[GGA-PBEsol] Ba4Sr3CaBi4 (I-42m) (remark: doubtful: the cell and its end members may not have kept one structure): E_mix (ref. BaCaBi and BaSrBi, both P4/nmm) = 5.867 meV per atom